Within PBE+D3(BJ), Sn4Se5S3 (space group Cm) (ordered, space group Cm, 50% unlike pairs) is found to have a total energy with respect to the Cm configuration with 58% unlike-atom pairs of -0.636 meV per atom. Within MACE-MPA-0 (machine-learned potential), CdZnO2 (space group Cm) (ordered, space group P1, 54% unlike pairs) is found to have a total energy with respect to the Cm configuration with 58% unlike-atom pairs of 4.864 meV per atom. Within PET-OMat-S (machine-learned potential), Mg2Zn2S3Se (space group P1) (ordered, space group P1, 67% unlike pairs) is found to have a total energy with respect to the Cm configuration with 58% unlike-atom pairs of 11.58 meV per atom. Within LDA, InGaSb2 (space group Cm) is found to have a total energy with respect to the Cm configuration with 58% unlike-atom pairs of 10.59 meV per atom. Within PBE+D3(BJ), Hf4Se3S5 (space group P3m1) is found to have a total energy with respect to the Cm configuration with 58% unlike-atom pairs of -1.339 meV per atom.